the gas-phase protolysis GeCl3NH2 + NH3 → GeCl2(NH2)2 + HCl; ωB97M-V//ωB97X-D3(BJ); Δ_rH(298 K): 37.1 kJ/mol; Δ_rG(100 °C, 1 bar): 39.7 kJ/mol; Δ_rG(200 °C, 1 bar): 39.9 kJ/mol; Δ_rG(300 °C, 1 bar): 40.0 kJ/mol; Δ_rG(400 °C, 1 bar): 39.8 kJ/mol
the gas-phase protolysis TaH2Cp2Cl + HCl → TaHCp2Cl2 + H2; ωB97M-V//ωB97X-D3(BJ) (remark: this method missed its lab check on transition metals' reaction enthalpies); Δ_rH(298 K): -74.2 kJ/mol; Δ_rG(100 °C, 1 bar): -66.0 kJ/mol; Δ_rG(200 °C, 1 bar): -64.0 kJ/mol; Δ_rG(300 °C, 1 bar): -62.2 kJ/mol; Δ_rG(400 °C, 1 bar): -60.5 kJ/mol
homogeneous gas-phase protolytic reaction between RhH(CO)4 and PH3 producing Rh(PH2)(CO)4 and H2; r²SCAN-D4//ωB97X-D3(BJ) (remark: the same calculation in ωB97M-V missed its lab check on transition metals' reaction enthalpies); Δ_rH(298 K): -1.2 kJ/mol
insertion SnCl2(g) + GeH2(g) → Sn(GeH2Cl)Cl(g); PBE0-D3(BJ)//ωB97X-D3(BJ) (remark: the bond is only partly broken in the product); Δ_rH(298 K): -153.3 kJ/mol
vapor-phase conversion of TiF4 and SiCl(CH3)3 into TiClF3 and SiF(CH3)3 by exchange of ligands; PW6B95-D3(BJ)//ωB97X-D3(BJ) (remark: not checked against measurements); Δ_rH(298 K): -14.3 kJ/mol
the gas-phase protolysis InF3 + H2O2 → In(OOH)F2 + HF; PW6B95-D3(BJ)//ωB97X-D3(BJ); Δ_rH(298 K): 22.9 kJ/mol
gas-phase oxidative addition Rh(EtCp)(CO) + HI → RhH(EtCp)I(CO); ωB97M-V//ωB97X-D3(BJ) (remark: this method missed its lab check on transition metals' reaction enthalpies); Δ_rH(298 K): -214.8 kJ/mol; Δ_rG(100 °C, 1 bar): -153.8 kJ/mol; Δ_rG(200 °C, 1 bar): -136.9 kJ/mol; Δ_rG(300 °C, 1 bar): -120.0 kJ/mol; Δ_rG(400 °C, 1 bar): -103.2 kJ/mol
the gas-phase insertion WBr5 + SiHCl → W(SiHBrCl)Br4; PBE0-D3(BJ)//ωB97X-D3(BJ) (remark: the same calculation in ωB97M-V missed its lab check on transition metals' reaction enthalpies; strong spin-orbit coupling is left out; the bond is only partly broken in the product); Δ_rH(298 K): -236.6 kJ/mol
ligand exchange Ta(N(CH3)2)5 + SiH2Cl2 → Ta(N(CH3)2)4Cl + SiH2ClN(CH3)2 in the gas phase; PBE0-D3(BJ)//ωB97X-D3(BJ) (remark: not checked against measurements); Δ_rH(298 K): -79.2 kJ/mol
homogeneous gas-phase protolytic reaction between ScCl3 and CH3SH producing Sc(CH3S)Cl2 and HCl; CCSD(T)//ωB97X-D3(BJ) (remark: the same calculation in ωB97M-V missed its lab check on transition metals' reaction enthalpies); Δ_rH(298 K): 73.3 kJ/mol
homogeneous gas-phase protolytic reaction between In(CH3)3 and H2O2 producing In(CH3)2(OOH) and CH4; CCSD(T)//ωB97X-D3(BJ); Δ_rH(298 K): -83.1 kJ/mol
homogeneous gas-phase protolytic reaction between NbCl3I2 and HI producing NbCl2I3 and HCl; r²SCAN-D4//ωB97X-D3(BJ) (remark: the same calculation in ωB97M-V missed its lab check on transition metals' reaction enthalpies); Δ_rH(298 K): 8.5 kJ/mol
homogeneous gas-phase protolytic reaction between GeH4 and HBr producing GeH3Br and H2; PBE0-D3(BJ)//ωB97X-D3(BJ); Δ_rH(298 K): -61.8 kJ/mol
homogeneous gas-phase protolytic reaction between BI(CH3)2 and HI producing BI2CH3 and CH4; r²SCAN-D4//ωB97X-D3(BJ); Δ_rH(298 K): -51.6 kJ/mol
gas-phase protolysis MnCp2 + HBr → MnCpBr + CpH; PBE0-D3(BJ)//ωB97X-D3(BJ) (remark: the same calculation in ωB97M-V missed its lab check on transition metals' reaction enthalpies; a ground state's spin is unsure); Δ_rH(298 K): -67.3 kJ/mol
vapor-phase conversion of Sc(C2H5)Cl2 and Zn(C2H5)2 into Sc(C2H5)2Cl and Zn(C2H5)Cl by exchange of ligands; PW6B95-D3(BJ)//ωB97X-D3(BJ) (remark: not checked against measurements); Δ_rH(298 K): 60.2 kJ/mol
gas-phase oxidative addition Ir(C2H4)Cp + HBr → IrH(C2H4)CpBr; CCSD(T)//ωB97X-D3(BJ) (remark: the same calculation in ωB97M-V missed its lab check on transition metals' reaction enthalpies); Δ_rH(298 K): -215.5 kJ/mol
the gas-phase oxidative addition MoHCp(CO)2 + HI → MoH2CpI(CO)2; PBE0-D3(BJ)//ωB97X-D3(BJ) (remark: the same calculation in ωB97M-V missed its lab check on transition metals' reaction enthalpies); Δ_rH(298 K): -164.2 kJ/mol
the gas-phase addition WO2Cl2 + SiH3N(CH3)2 → WO(N(CH3)2)(SiH3O)Cl2; PW6B95-D3(BJ)//ωB97X-D3(BJ) (remark: not checked against measurements); Δ_rH(298 K): -109.4 kJ/mol
gas-phase abstraction SiH(N(CH3)2)3 + NH2 → SiH(N(CH2)(CH3))(N(CH3)2)2 + NH3; PBE0-D3(BJ)//ωB97X-D3(BJ); Δ_rH(298 K): -68.7 kJ/mol
gas-phase abstraction TaH3Cp2 + O → TaH2Cp2 + OH; PBE0-D3(BJ)//ωB97X-D3(BJ) (remark: the same calculation in ωB97M-V missed its lab check on transition metals' reaction enthalpies; strong spin-orbit coupling is left out); Δ_rH(298 K): -167.4 kJ/mol
gas-phase reaction MoOCl3 + HN(CH3)2 → MoO(N(CH3)2)Cl2 + HCl; ωB97M-V//ωB97X-D3(BJ) (remark: this method missed its lab check on transition metals' reaction enthalpies); Δ_rH(298 K): -5.5 kJ/mol; Δ_rG(100 °C, 1 bar): 6.7 kJ/mol; Δ_rG(200 °C, 1 bar): 9.8 kJ/mol; Δ_rG(300 °C, 1 bar): 12.8 kJ/mol; Δ_rG(400 °C, 1 bar): 15.7 kJ/mol
the gas-phase insertion InF3 + SiHCl → In(SiHClF)F2; PBE0-D3(BJ)//ωB97X-D3(BJ); Δ_rH(298 K): -337.2 kJ/mol
homogeneous gas-phase protolytic reaction between PtClF(CO)2 and HF producing PtF2(CO)2 and HCl; PBE0-D3(BJ)//ωB97X-D3(BJ) (remark: the same calculation in ωB97M-V missed its lab check on transition metals' reaction enthalpies); Δ_rH(298 K): 66.7 kJ/mol
vapor-phase conversion of Ti(CH3)Cl3 and AlCl3 into TiCl4 and Al(CH3)Cl2 by exchange of ligands; ωB97M-V//ωB97X-D3(BJ) (remark: not checked against measurements); Δ_rH(298 K): -10.4 kJ/mol; Δ_rG(100 °C, 1 bar): -10.6 kJ/mol; Δ_rG(200 °C, 1 bar): -10.2 kJ/mol; Δ_rG(300 °C, 1 bar): -9.6 kJ/mol; Δ_rG(400 °C, 1 bar): -9.0 kJ/mol
the gas-phase ligand exchange MoOCl3 + Zn(C2H5)2 → MoO(C2H5)Cl2 + Zn(C2H5)Cl; PW6B95-D3(BJ)//ωB97X-D3(BJ) (remark: not checked against measurements); Δ_rH(298 K): -84.2 kJ/mol
gas-phase abstraction Ti(CH3CH(CH3)O)4 + H → Ti(CH3CH(CH3)O)3(CH3C(CH3)O) + H2; r²SCAN-D4//ωB97X-D3(BJ) (remark: the same calculation in ωB97M-V missed its lab check on transition metals' reaction enthalpies); Δ_rH(298 K): -78.2 kJ/mol
homogeneous gas-phase protolytic reaction between Mo(NH2)2F4 and NH3 producing Mo(NH2)3F3 and HF; ωB97M-V//ωB97X-D3(BJ) (remark: this method missed its lab check on transition metals' reaction enthalpies); Δ_rH(298 K): 33.8 kJ/mol; Δ_rG(100 °C, 1 bar): 40.3 kJ/mol; Δ_rG(200 °C, 1 bar): 41.4 kJ/mol; Δ_rG(300 °C, 1 bar): 42.4 kJ/mol; Δ_rG(400 °C, 1 bar): 43.1 kJ/mol
gas-phase abstraction Al(CH3CH(CH3)O)(CH3)2 + O → Al(CH3CH(CH2)O)(CH3)2 + OH; PBE0-D3(BJ)//ωB97X-D3(BJ); Δ_rH(298 K): -8.5 kJ/mol
oxidative addition reaction RhCl(CO)2 + HF → RhHClF(CO)2 in the gas phase; ωB97M-V//ωB97X-D3(BJ) (remark: this method missed its lab check on transition metals' reaction enthalpies); Δ_rH(298 K): 25.4 kJ/mol; Δ_rG(100 °C, 1 bar): 76.8 kJ/mol; Δ_rG(200 °C, 1 bar): 90.6 kJ/mol; Δ_rG(300 °C, 1 bar): 104.2 kJ/mol; Δ_rG(400 °C, 1 bar): 117.8 kJ/mol
homogeneous gas-phase protolytic reaction between SiBr2(NH2)2 and NH3 producing SiBr(NH2)3 and HBr; CCSD(T)//ωB97X-D3(BJ); Δ_rH(298 K): 24.0 kJ/mol
the gas-phase oxidative addition PtCl2(CO)2 + HI → PtHCl2I(CO)2; ωB97M-V//ωB97X-D3(BJ) (remark: this method missed its lab check on transition metals' reaction enthalpies); Δ_rH(298 K): 62.4 kJ/mol; Δ_rG(100 °C, 1 bar): 112.7 kJ/mol; Δ_rG(200 °C, 1 bar): 126.9 kJ/mol; Δ_rG(300 °C, 1 bar): 141.0 kJ/mol; Δ_rG(400 °C, 1 bar): 155.2 kJ/mol